Formula & Symmetry & System & Theory & Remark & Result \\
\hline
hydroxylated α-Al$_2$O$_3$(0001) surface with 15.3 bridging OH groups per nm² & - & band of the Al-O stretch of OH bonded to two Al and Zn (one mode per cell) at the reacting site after the step O-SiMe3* + ZnEt2 → O-ZnEt* + SiMe3Et (earlier: SiMe3(NMe2) binds at O-H and loses NMe2 as HNMe2), A$_{cell}$ = 1.4 nm² & rev-vdW-DF2 & the product may have lower forms & average length of the stretching bonds 1.828 Å \\
reactant-side complex (gas-phase protolysis, BCl(OH)$_2$ + H$_2$O → B(OH)$_3$ + HCl) & - & 2S+1 = 1 & ωB97X-D3(BJ) & - & distance between the H and Cl atoms that become bonded in the reaction 2.62 Å; Mayer bond order of the H–Cl bond formed in the reaction 0.04 \\
amorphous In-Zn oxide (In:Zn = 1:1) & - & Zn atom (bonded to 3 O; to 4 O without the defect; 2.35 Å from the defect) at an O vacancy (charge 0; the missing O was bonded to 1 In and 3 Zn; nearest metals In at 1.9 Å, Zn at 2.0 Å, Zn at 2.3 Å, Zn at 2.4 Å and In at 2.9 Å) & LAK on r2SCAN geometries & such values missed their lab check; a learned potential made the glass; it may ionize in a larger cell & QCC C_Q for Zn-67 46.5 MHz \\
amorphous In-Ga-Zn oxide (In:Ga:Zn = 1:3:6) & - & Zn atom (bonded to 4 O; to 5 O without the defect; 3.15 Å from the defect) at an O vacancy (charge +2; the missing O was bonded to 2 Ga and 1 Zn; nearest metals Ga at 1.8 Å, Zn at 1.9 Å, Ga at 2.7 Å, In at 3.1 Å and Zn at 3.1 Å) & LAK on r2SCAN geometries & such values missed their lab check; a learned potential made the glass & QCC C_Q for Zn-67 -15.4 MHz \\
a-In–Ga–Zn–O with cation ratio In:Ga:Zn = 2:1:2 & - & O atom (bonded to 1 In, 1 Ga and 1 Zn; to 2 In, 1 Ga and 1 Zn without the defect; 2.66 Å from the defect) at interstitial H (charge +1; as a hydroxyl; nearest metals Zn at 2.4 Å, Zn at 2.5 Å, Zn at 2.5 Å, In at 2.6 Å and In at 3.0 Å) & HSE06 on r2SCAN geometries & such values missed their lab check; a learned potential made the glass; includes a lasting rearrangement of the glass & ¹⁷O quadrupolar coupling constant C_Q 4.87 MHz \\
Al$_3$Ti & I4/mmm & Sc incorporated on the Ti sublattice (Sc$_\text{Ti}$) & r2SCAN & - & Sc Bader charge 1.24 e; Sc magnetic moment 0 Bohr magnetons; V$_{rel}$ 7.1 Å3; nearest Sc–Al separation 2.76 Å \\
m-HfO$_2$ & - & complex of the N interstitial and Ti incorporated on the Hf sublattice (N$_\text{i}$–Ti$_\text{Hf}$), net magnetization 1 μB (q = 0), 0 μB (q = -1) & HISS & one charge is never the lowest (negative U); this method missed its lab check & acceptor ionization energy (0/-1) 3.14 eV; acceptor level (0/-1) below E$_c$ 3.44 eV \\
amorphous indium-zinc oxide (1:5 In:Zn) & - & Zn atom (bonded to 3 O; 3.45 Å from the defect) at an O vacancy (charge +2; the missing O was bonded to 4 Zn; nearest metals Zn at 1.9 Å, Zn at 2.2 Å, Zn at 2.5 Å, Zn at 2.5 Å and Zn at 3.3 Å) & r2SCAN & such values missed their lab check; a learned potential made the glass & QCC C_Q for Zn-67 52.9 MHz; quadrupolar asymmetry 0.41 \\
a-In–Ga–Zn–O with cation ratio In:Ga:Zn = 2:1:1 & - & hydroxyl's O at interstitial H (charge +1) & r2SCAN with half a core hole & such values missed their lab check; a learned potential made the glass; some sites aren't minima in HSE06; some sites include a lasting rearrangement of the glass & O K-edge XAS centroid (528–548 eV, 1 eV broadening, calibrated to the measured ZnO peak), averaged over the 7 sites bonded to 2 In and 1 Zn 539.87 eV; O K-edge NEXAFS centroid position (528 to 548 eV, broadened by 1 eV, energy axis calibrated on the experimental ZnO peak, mean of the 8 absorbing sites with a first coordination shell of 3 In) 539.82 eV; O K-edge XAS centroid (528–548 eV, 1 eV broadening, calibrated to the measured ZnO peak, averaged over the 4 O sites bonded to 1 In, 1 Ga and 1 Zn) 540.28 eV; O K-edge XAS centroid (528–548 eV, 1 eV broadening, calibrated to the measured ZnO peak), averaged over the 3 sites bonded to 1 In and 2 Zn 540.05 eV; mean change in the oxygen K-edge X-ray absorption onset energy of the same atom on introducing the defect (33 sites) 2.05 eV; lowest value over 33 sites of the oxygen K-edge X-ray absorption onset shift, referenced to the same atom without the defect 0.96 eV \\
clean anatase-TiO$_2$(101) slab & - & Cl atom (bonded to Ti of the surface) of reacted SiHCl3 (split into Cl2HSi (on O and Ti) and Cl (on Ti)), adsorption density 0.86 nm⁻² & HSE06 ΔSCF on r2SCAN+rVV10 geometries & not checked against measurements; other products may be lower & ΔBE(Cl 2p3/2) vs. Cl bonded to Si in SiHCl$_3$(g) -3.32 eV \\
the reaction CF* → C* + F* on Ru(0001) precovered with 3.9 O per nm² & - & 1.02 nm² cell & rev-vdW-DF2 & this method missed its lab check on clean surfaces' barriers & transition-state energy relative to the adsorbed reactant 1.15 eV; E$_a$ of the reverse step, with the products adsorbed apart as the reference 1.26 eV; TS energy shift, covered minus clean surface, gas-referenced 0.77 eV \\
Si$_{0.5}$Ge$_{0.5}$(100)(2×1) with one Cl per dimer atom & - & etch step (*GeCl)(*Si)2SiCl + H(g) → Si-H-Si, with the radical bridging the two atoms whose bond has parted (H• breaking the Si-Si back bond), Si site with starting neighbours Cl 2.05 Å, Si 2.35 Å, Si 2.36 Å, Ge 2.47 Å, cell area 1.22 nm² & HSE06-D3(BJ)//r2SCAN+rVV10 & not checked against measurements; one random arrangement of the alloy & E$_{ads}$ before reaction (negative = bound) -0.02 eV \\
hexagonal GaN & - & complex of Zn incorporated on the Ga sublattice and Si incorporated on the Ga sublattice (Zn$_\text{Ga}$–Si$_\text{Ga}$), charge 0, C1 symmetry, local vibrational mode: the 2nd highest of 8, mainly a stretch of N-Si & HSE06 at r2SCAN's lattice & may lie within the host's longitudinal optical band & harmonic wavenumber ν̃ 776 cm-1 \\
Al$_3$Ru$_2$ & I4/mmm & Cu incorporated on the Al sublattice (Cu$_\text{Al}$), most stable of the symmetry-inequivalent sites, chemical-potential limits from the pure elements or the onset of spontaneous vacancies, other compounds neglected & optB86b-vdW on r2SCAN geometries & not checked against measurements & defect formation energy of dissolved Cu, Ru-rich chemical potentials, bulk Cu reference 0.52 eV; defect formation energy of dissolved Cu, Al-rich chemical potentials, bulk Cu reference 1.64 eV \\
amorphous InGaZnO4 (cooled at 3 K/ps) & - & O atom (bonded to 1 In, 1 Ga and 2 Zn; 3.72 Å from the defect) at interstitial H (charge +1; as a hydroxyl; nearest metals Ga at 2.4 Å, Zn at 2.5 Å, In at 2.6 Å, In at 3.1 Å and Zn at 3.1 Å) & LAK on r2SCAN geometries & such values missed their lab check; a learned potential made the glass & ¹⁷O quadrupolar coupling constant C_Q -1.94 MHz \\
wurtzite AlN & P63mc & Ga on Al's site next to Li on Al's site, charge 0, spin 1, about Cs symmetry, nucleus: Al with 4 N at 1.87 to 1.92 Å, 1.92 Å from the atom with the most spin & HSE06 & - & quadrupole coupling constant C$_Q$(²⁷Al) 6.29 MHz; η$_{EFG}$ 0.35; site spin magnetisation (Voronoi-cell integration) 0.000 electrons; PAW-sphere s spin population of the atom -0.003 electrons; p-orbital spin population in the atom's PAW sphere -0.005 electrons; d-projected spin magnetization within the atom's PAW sphere 0.004 electrons \\
a-In–Ga–Zn–O with cation ratio In:Ga:Zn = 10:1:1 & - & In atom (bonded to 4 O; to 5 O without the defect; 2.55 Å from the defect) at an O vacancy (charge +2; the missing O was bonded to 4 In; nearest metals In at 2.1 Å, In at 2.2 Å, In at 2.5 Å, In at 2.6 Å and Zn at 3.4 Å) & r2SCAN & such values missed their lab check, which had only other elements; a learned potential made the glass & QCC C_Q for In-115 138 MHz; quadrupolar asymmetry 0.82 \\
ZnMgO$_2$ & Pmc2$_1$ & Au incorporated on the Zn sublattice (Au$_\text{Zn}$), chemically ordered alloy, elemental reservoirs (Δμ$_i$ = 0 for all species) & r2SCAN with HSE06 band edges & not checked against measurements & E$_{form}$ (E$_F$ at midgap) 5.09 eV; ground-state defect charge for E$_F$ − E$_V$ = E$_g$/2 0.00 e \\
the reactant complex of the gas-phase reaction MoH2Cp2 + HOSiH2OSiH2OH → MoH(OSiH2OSiH2OH)Cp2 + H2 & - & singlet; path: direct proton transfer from the second OH; second reactant: a molecular model of a pair of neighbouring silanols; surface modeled: silica & ωB97X-D3(BJ) & - & scissile Mo–H bond distance 1.68 Å; Mayer bond order of the reaction's scissile Mo–H bond 0.84; H-O distance (shorter bond that the reaction breaks) 0.97 Å; H-O Mayer bond order (shorter bond that the reaction breaks) 0.88; H-O distance (longer bond that the reaction breaks) 0.98 Å; H-O Mayer bond order (longer bond that the reaction breaks) 0.88 \\
an O vacancy near the interface of SiO2 on relaxed Si0.25Ge0.75(001) & - & 0.0 Å into the amorphous SiO2 from interface 1, at a site bonded to 2 Si & HSE06 & one site in one model & net spin moment of the cell at charge -2 0.00 Bohr magnetons; shortest Si–Si internuclear distance across the vacancy with defect charge q = -2 3.81 Å \\
TiN & Fm-3m & N adatom on the (100) surface, N at the terrace centre of unreconstructed vicinal (501) (terraces 10.5 Å, step line [010]), one N every 8.4 Å of step, coordination 1 N + 2 Ti, all of the terrace & PBEsol & - & perpendicular distance d$_⊥$ above the bulk-terminated terrace 1.19 Å; nearest-neighbor N-N distance 1.37 Å \\
the reaction Ir(cod)(Cp)* + O* → Ir(cod)* + cyclo[CH(O)CHCHCHCH]* on Ir(211) & - & cod: 1,5-cyclooctadiene & rev-vdW-DF2 & this method missed its lab check; an adsorbate's ring lies on the surface, and has nearly left its metal; the saddle is only one stage's, and another may be higher; the barrier may be far too high, as the path may not begin at the reactant's lowest pose; DFT didn't follow the whole path & activation energy relative to the separately adsorbed reactants 2.75 eV \\
gas-phase dissociative ionization e⁻ + PMe2(NiPr2) → PMe2 + NiPr2⁺ (rearranged) + 2 e⁻ & - & - & ωB97M-V//ωB97X-D3(BJ) & not checked against measurements & 0 K thermochemical threshold energy 7.57 eV \\
an O vacancy holding one H in amorphous SnO2 & - & mean over sites & DD-PBE0 & a learned potential made the glass; not checked against measurements; some of its traps are shallow in r2SCAN, and may ionise in a larger cell; at some sites another trap is over 1 eV lower & transition level (+1/-1) below E$_c$ -0.56 eV; (+1/-1) charge transition level below the conduction band minimum, after any downhill hop in each charge state -1.03 eV \\